compound  symmetry  case  method  remark  result
F on O's site in amorphous In-Zn oxide (In:Zn = 5:1)  -  at an O site originally bonded to Zn at 2.07 Å, In at 2.16 Å, In at 2.19 Å, In at 2.33 Å, Fermi level at the conduction band minimum, against ½F2 and ½O2  DD-PBE0  a learned potential made the glass; not checked against measurements; one site in one model  energy required to form the defect in charge state +1 -1.13 eV
amorphous InGaZnO₄  -  Zn atom (bonded to 4 O; 3.43 Å from the defect) at an O vacancy holding one H (charge +1; as H on metal; the missing O was bonded to 1 In and 3 Zn; nearest metals Zn at 1.8 Å, Zn at 2.0 Å, In at 2.2 Å, Zn at 2.6 Å and Ga at 3.3 Å)  HSE06 on r2SCAN geometries  such values missed their lab check; a learned potential made the glass  ⁶⁷Zn quadrupolar coupling constant C_Q 19.8 MHz
gas-phase dissociation ZnCl(dmp)⁻ → Zn(dmp) + Cl⁻  -  dmp: 3-dimethylaminopropyl  ωB97M-V//ωB97X-D3(BJ)  not checked against measurements; the ion is at best metastable; a dipole-bound anion wouldn't show in this basis  dissociation energy at 0 K 1.13 eV
clean TiN(100)  -  reaction MoO2Cl2 → MoO2Cl* + Cl* at a full inhibitor layer of pivalic acid (bound by tBuCOOH → C5H9O2* + ½ H2; 3.9 per nm²), 1.78 nm² cell  r2SCAN+rVV10  its electronic state is in doubt; the reference layer relaxed to a lower form  reacting Mo–Cl bond distance at the saddle point 3.02 Å; reacting Cl–Ti bond distance at the saddle point 2.66 Å
gas-phase reaction Al(C2H5)2(dmap) → Al(dmap) + CH3CH2CH2CH3  -  dmap: 1-dimethylamino-2-propoxide  CCSD(T)//PBE0-D3(BJ)  not checked against measurements  ΔH_rxn at 298 K 130.9 kJ mol⁻¹
amorphous SiO₂ film surface with an areal OH density of 4.1/nm²  -  reaction [C11H19O2]* + Hf(NMe2)4 → NMe2* + [C11H19O2]Hf(NMe2)3 (Hf(NMe2)4 = tetrakis(dimethylamido)hafnium) at a full inhibitor layer of 2,2,6,6-tetramethyl-3,5-heptanedione (enol) (bound by Hthd + OH* → C11H19O2* + H2O; 1.4 per nm²), 1.45 nm² cell, gas at 10 Pa  transition-state theory on HSE06-D3(BJ)//r2SCAN+rVV10  not checked against measurements; a higher saddle may lie on the way; one patch of a glass that a learned potential made; the reference layer relaxed to a lower form; the slab has a lower form; with estimated vibrations  common logarithm of the net per-site reaction rate in s⁻¹ at 150 °C, competition from other reactions ignored -37.5; common logarithm of the net per-site reaction rate in s⁻¹ at 250 °C, competition from other reactions ignored -31.4; common logarithm of the net per-site reaction rate in s⁻¹ at 350 °C, competition from other reactions ignored -27.2
β-gallia  -  Al-on-Ga substitution, tetrahedral Ga site, neutral, 1e20 defects/cm³  PBEsol (partly with r2SCAN force constants) + T-matrix and Boltzmann transport  the same calculation in r2SCAN missed its lab check; the longest shear waves are probably too slow  average mass-only phonon-defect scattering rate at 1 THz 0.033 ns⁻¹
NiAl (nickel monoaluminide)  #221  step (edge ∥ [010]) on the (100) surface (Al termination), unreconstructed, one layer high, from the vicinal (501) surface with terraces 14.3 Å wide, lowest-energy edge termination in PBEsol at midway chemical potentials, whose least coordinated atom is Al with 8 neighbours, with 0.5 fewer Al atoms per period than the crystal and its terraces would have, for the Ni atom with 10 neighbours within 2.98 Å  DFT (PBEsol)  -  outward displacement from the bulk position normal to the vicinal surface -0.10 Å; mean bond strain with respect to the bulk crystal -2.5 %; centre of the occupied d band (εd − EF) -2.15 eV
electron-induced dipolar dissociation of gaseous WHF₅ into F⁻ and WHF₄⁺  -  -  B2GP-PLYP-D3(BJ)//ωB97X-D3(BJ)  not checked against measurements  0 K thermochemical threshold energy 9.87 eV
aqueous conversion of [Sn(C2H6O7P2)(H2O)3] (roughly square pyramidal, singlet, ligand bound by 2 phosphoryl O, protonated at alcohol O and phosphoryl O ×2) to [Sn(C2H6O7P2)(H2O)2] (seesaw, singlet, ligand bound by 2 phosphoryl O, protonated at alcohol O and phosphoryl O ×2)  -  balanced by liquid water; ligand, in any protonation state: 1-hydroxyethane-1,1-diphosphonate  r2SCAN-D4/SMD//B3LYP-D4 with no outer waters  not checked against measurements  ΔG° at 25 °C -6.2 kJ mol⁻¹
the gas-phase dissociative ionization e⁻ + SiHMe(OEt) → SiMe(OEt)⁺ + H + 2 e⁻  -  -  ωB97M-V//ωB97X-D3(BJ)  not checked against measurements  0 K thermochemical threshold energy 9.96 eV
anatase-phase TiO₂ in which silicon replaces 2 of the titanium atoms in 8 formula units  -  one quasi-random cell, stress-free, space group C2/m, the ideal anatase cell's axes a ≤ b  DFT (PBEsol)  the same calculation in PBEsol on the r2SCAN+rVV10 structure missed its lab check  electronic dielectric constant along a 5.91; ε∞ along b 5.98; high-frequency relative permittivity parallel to the c axis 5.74
an adlayer of atomic O on Hf/N-terminated HfN(100)  -  1.03 nm² cell  rev-vdW-DF2  the program warned about an electronic state  work function at a coverage of 1.0 per nm² 3.20 eV; Δq_Bader per adsorbate (mean, negative for electron gain) at 1.0 nm⁻² -1.20 e
dissociative electron attachment to gas-phase HfCl₂I yielding HfCl₂⁻ + I  -  -  B2GP-PLYP-D3(BJ)//ωB97X-D3(BJ)  not checked against measurements; includes a large, rough spin-orbit shift  0 K thermochemical threshold energy 2.44 eV
aqueous oxidation of the Si-P bond of SiH2(OH)-PH2 (a cluster model of phosphorus-doped silicon) by H2O2  -  3 further explicit waters, etchant at 1 mol/L, multistep oxidation  r2SCAN-D4/SMD//B3LYP-D4  this method missed its lab check; in ωB97M-V/SMD it lies below a neighboring minimum, so is no barrier from that side  first transition-state free energy with respect to infinitely separated reactants (silicon–oxygen bond formation and hydrogen transfer, 25 °C) 58.1 kJ mol⁻¹
fluorosilicate glass (SiOF) with 7% F (modelled as Si36F8O68)  -  one NH3 molecule  transition-state theory on r2SCAN+rVV10  not checked against measurements; the glass is a bond-switching model; uncertain by an order of magnitude or more; a real film may be far more permeable; in some cells a lower path may be missing  log10 permeability in mol/(m s Pa) at 200 °C (dilute-gas limit, median of 5 cells) -18.9; log10 permeability in mol/(m s Pa) at 400 °C (dilute-gas limit, median of 5 cells) -17.9; log10 permeability in mol/(m s Pa) at 900 °C (dilute-gas limit, median of 5 cells) -16.8
Al(CH₃)Cl₂(a) → Al(CH₃)Cl(a) + Cl(a) on the Al-terminated (001) face of θ-CuAl₂  -  -  rev-vdW-DF2  -  dTS(Al-Cl), breaking bond 3.24 Å; transition-state imaginary-mode wavenumber with immobile slab atoms, sign dropped 71 1/cm; total net Bader charge of the adsorbed species in the TS geometry -1.36 e; E_ZPE(TS) − E_ZPE(IS) -0.02 eV
pseudomorphic Ir on Rh(110)  -  -  DFT (PBEsol)  the same calculation in r2SCAN+rVV10 missed its lab check on wetting  ΔEf (ML 1) per atom vs. unstrained bulk metal, negative for wetting 0.31 eV; formation energy per atom of monolayer 2 relative to the unstrained bulk metal -0.11 eV; formation energy per atom of monolayer 3 relative to the unstrained bulk metal 0.08 eV; areal energy cost of depositing the first monolayer from the bulk metal (negative if favorable) 0.49 J/m^2; adsorption energy per atom of the first monolayer, free-atom reference (positive = exothermic) 8.07 eV; energy change per atom on swapping the first monolayer with the substrate's outermost layer -0.39 eV
H-covered Si(001)-(2×1) with rebonded SB step edges, apart from the reacting sites  -  reaction BH3(g) → BH2* + H* (dissociative adsorption) at two neighbouring rebonded atoms at a step's foot (bare Si and bare Si), 4.73 nm² cell  rev-vdW-DF2//r2SCAN+rVV10  not checked against measurements  reaction energy ΔE, separated reactants → product -2.42 eV
gas-phase reaction BCl2I → BCl2 + I  -  -  r2SCAN-D4//PBE0-D3(BJ)  not checked against measurements  enthalpy of bond dissociation at 298 K 315.0 kJ mol⁻¹
the reaction SiFI2* → SiFI* + I* on Si-terminated tetragonal WSi2(112)  -  -  harmonic transition-state theory on optB88-vdW//rev-vdW-DF2  the same calculation in rev-vdW-DF2 missed its lab check on barriers; the surface itself rearranges  log10 of the forward rate constant in s⁻¹ at 200 °C 12.3; log10 of the forward rate constant in s⁻¹ at 300 °C 12.4; log10 of the forward rate constant in s⁻¹ at 400 °C 12.4; log10 of the reverse rate constant in s⁻¹ at 300 °C, per site at unit coverages 8.9
gas-phase reaction SiMe3(NMe2) + H2O → SiMe2(NMe2)(OH) + CH4  -  -  ωB97M(2)//PBE0-D3(BJ)  not checked against measurements; the barrier from the reactants' complex may be much higher  enthalpy of activation at 298 K (one step, relative to separated reactants) 186.8 kJ mol⁻¹
one Cu atom on free-standing pristine graphene  -  where it lands  r2SCAN+rVV10  -  atoms-in-molecules (AIM) charge on Cu 0.10 e; Hirshfeld atomic spin moment, Cu 0.79 Bohr magnetons; total spin magnetic moment 1 Bohr magnetons; closest Cu–C distance 2.16 Å
gas-phase electron-impact dissociative ionization e + Cr(CO)₆ → Cr(CO)₅⁺ + CO + 2e  -  -  B2GP-PLYP-D3(BJ)//ωB97X-D3(BJ)  this method's mean absolute error is over its lab check's limit; the double hybrid and the other functionals disagree; a ground state's spin is unsure  0 K thermochemical threshold energy 10.92 eV
bare RuAl(110)  -  Al atom (bonded to 3 C, and to 2 Ru and Al of the surface) of intact adsorbed AlEt3, coverage 1.00 per nm²  r2SCAN ΔSCF on r2SCAN+rVV10 geometries  not checked against measurements  core-level Al 2p3/2 binding-energy shift (relative to Al bonded to 3 C in gaseous AlEt3, after adding the adsorbate-free surface's work function) -1.90 eV; initial-state part of the Al 2p3/2 shift (relative to Al bonded to 3 C in gaseous AlEt3, after adding the adsorbate-free surface's work function) 0.78 eV; final-state (screening) part of the Al 2p3/2 shift (relative to Al bonded to 3 C in gaseous AlEt3, after adding the adsorbate-free surface's work function) -2.68 eV
zinc-blende GeSi  F-43m  N on Ge's site, ordered model, charge -1, N relaxed off the site  r2SCAN meta-GGA  its structure depends on the supercell's size  nitrogen–silicon separation (3 closest Si atoms neighbouring N or its initial position) 1.83 Å; N–Si bond-stretching force constant k (3 closest Si among the neighbours of N and of its original site) 9.1 eV/Å²; nitrogen–silicon separation for the 4th closest Si in the combined coordination environment of N and its unrelaxed site 3.11 Å; N–Si bond-stretching force constant (4th closest Si atom among the neighbours of N and of its original site) 1.2 eV/Å²
gas-phase EI fragmentation LaCl₂(NCO) + e⁻ → [LaCl(NCO)]⁺ + Cl + 2e⁻  -  -  ωB97M-V//ωB97X-D3(BJ)  not checked against measurements  0 K thermochemical threshold energy 11.13 eV
initially bare Cu(110), after adsorbing 11.2 Cl per nm²  -  reaction 1/2 Cl2(g) → Cl(surface), 0.72 nm² cell  r2SCAN+rVV10  this method missed its lab check; a rebuilt layer, which a real surface needn't reach  mean reaction energy between zero coverage and this coverage -1.99 eV; average ΔE of reaction over the coverage range from 8.4 per nm² to the present coverage -1.00 eV
4H-polytype SiC, (000-1) surface with bilayer steps, remaining dangling bonds terminated by H  -  reaction C2H2(g) → C2H2* (addition to dangling bonds; one C atom bonds to each site) at two neighbouring atoms of a step's edge (bare Si and bare Si), 2.62 nm² cell  r2SCAN+rVV10  a structure isn't fully relaxed; its electronic state is in doubt  zero-point correction to the activation barrier (from an intermediate) 0.03 eV; ZPE correction to the apparent activation barrier, measured from the separated reactants 0.01 eV; ΔE_ZPE of adsorption, prior to reaction 0.03 eV; zero-point energy correction to the reaction energy from the separated reactants to the product 0.16 eV
TaC (tantalum(IV) carbide)  #225  Pt-on-C substitution, rich limits set by the pure elements or spontaneous vacancies, ignoring other compounds  PBEsol on r2SCAN geometries  not checked against measurements  solution energy of Pt under Ta-rich conditions, relative to bulk Pt 3.72 eV; solution energy of Pt under C-rich conditions, relative to bulk Pt 4.15 eV
gaseous MnF4  -  name: manganese tetrafluoride  ωB97M-V//ωB97X-D3(BJ)  -  energy of the relaxed cation relative to the cation at the neutral geometry -0.84 eV; anion energy change on optimisation from the neutral molecule's geometry -1.28 eV
asymmetric 61.9° grain boundary (1 -5 5)/(-7 -1 1) (Σ17) in fcc Ir  -  -  LAK + Landauer transport  the same calculation in r2SCAN missed its lab check  RA product 0.508 fΩ m²; electron reflection coefficient R (mean), (1 -5 5) side incidence 49.8 %; electron reflection coefficient R (mean), (-7 -1 1) side incidence 50.7 %; Landauer conductance per unit cross-sectional area 0.9900 ×10¹⁵ S/m²